compound & system & method & remark & Maxwell-averaged electron ionisation rate coefficient ⟨σv⟩ at T$_e$ = 2 eV [m³/s] & Maxwell-averaged electron ionisation rate coefficient ⟨σv⟩ at T$_e$ = 3 eV [m³/s] & Maxwell-averaged electron ionisation rate coefficient ⟨σv⟩ at T$_e$ = 5 eV [m³/s] & Maxwell-averaged electron ionisation rate coefficient ⟨σv⟩ at T$_e$ = 10 eV [m³/s] \\
\hline
gaseous Ni(CO)3(PF3) & name: tricarbonyl(trifluorophosphine)nickel & binary-encounter-Bethe (BEB) theory on G0W0 levels//ωB97X-D3(BJ) & not checked against measurements & 3.3e-16 & 2.3e-15 & 1.6e-14 & 9.3e-14 \\
gaseous WOCl4(NCMe) & name: (acetonitrile)tetrachlorooxotungsten & binary-encounter-Bethe (BEB) theory on G0W0 levels//ωB97X-D3(BJ) & not checked against measurements & 5.3e-16 & 4.9e-15 & 3.5e-14 & 1.8e-13 \\
gaseous VOF & name: fluorooxovanadium & binary-encounter-Bethe (BEB) theory on G0W0 levels//ωB97X-D3(BJ) & not checked against measurements & 1.3e-16 & 1.1e-15 & 7.8e-15 & 4.2e-14 \\
gaseous Rh(Me-amd)(C2H4)2 & name: (N,N'-dimethylacetamidinato)bis(ethylene)rhodium & binary-encounter-Bethe (BEB) theory on G0W0 levels//ωB97X-D3(BJ) & not checked against measurements & 2.1e-15 & 1.2e-14 & 6.2e-14 & 2.8e-13 \\